First-principles data

Q: What does MPB, on r²SCAN with the gap of HSE06 give for ScIn<sub>2</sub>S<sub>4</sub> in C2/m, monoclinic (gap: HSE06, wavelength: 470, height: 94)?
A: The minimum waveguide pitch (two guides, λ = 470 nm) is 399 nm.